r2SCAN+rVV10 predicts that Ni2CsSe2 [I4/mmm] (remark: the magnetic order is undecided) has a magnetic moment of 0.49 μB per atom.